cyclo[CH2CHCHCHCHCH] on O-covered Ru(10-15), θ(O) = 11.8 nm⁻², slab cell with a surface area of 1.35 nm²
functional: rev-vdW-DF2
remark: an adsorbed state may be short-lived; the search may have missed a lower arrangement of the layer
shortest C-Ru distance (adsorbate C, surface Ru): 2.51 Å
maximum C–C bond distance in the adsorbate: 1.50 Å